{"formula": "otherwise unpassivated GaSb(110) surface", "case": "reaction In(CH3)2* → InCH3* + CH3* (decomposition of an adsorbed fragment; the group's CH3 moves to a surface Ga atom that is three or more bonds from its site, and its In atom bonds to a surface Ga atom that is bonded to its site) at two bonded surface atoms (Ga-CH3 and Sb-In(CH3)2), 1.58 nm² cell", "xc": "rev-vdW-DF2//r2SCAN+rVV10", "remark": "not checked against measurements; the surface rearranged as it relaxed", "reaction energy [eV]": 0.06, "reaction energy (to the product, at the best site found) [eV]": -0.19}
{"formula": "the aqueous cleavage of the Ge-O bond of GeH(SiH3)2-OH (a cluster model of SiGe) by HF", "case": "3 further explicit waters, etchant at 1 mol/L, associative path", "xc": "PBE0-D3(BJ)/SMD//B3LYP-D4", "remark": "this method missed its lab check; no saddle was found, so a constrained structure stands in for it", "Gibbs energy of the second transition state relative to the separated reactants (Ge-O breaks, 25 °C) [kJ/mol]": 25.0}